DFT results

crystal; symmetry; system; functional; result
W2MoO9; Cmmm, no. 65; (001)-plane biaxial strain: +1%; PET-MAD-S 1.6 (machine-learned potential); "E_strained − E_unstrained 3.909 meV per atom; average of the two in-plane principal stresses (tension taken as positive) 4.150 GPa"
O3-NaRhO2; -; (0001)-plane biaxial strain: -0.75%; PBEsol; "E_strained − E_unstrained 1.286 meV per atom; average of the two in-plane principal stresses (tension taken as positive) -2.327 GPa"
InGaSb2; C222; +4.5% shear strain between [010] and [100]; SevenNet-0 (machine-learned potential); "E_strained − E_unstrained 0.129 meV per atom; tangential stress 0.043 GPa"
MgHf2O5; Cmcm, no. 63; (010)-plane biaxial strain: -1%; SevenNet-0 (machine-learned potential); "E_strained − E_unstrained 2.086 meV per atom; average of the two in-plane principal stresses (tension taken as positive) -2.498 GPa"